Calculated properties

| Formula | Theory | Interfacial energy [J/m^2] |
|---|---|---|
| WC/Ge (111) Schottky contact | DFT (r2SCAN) | 2.56 |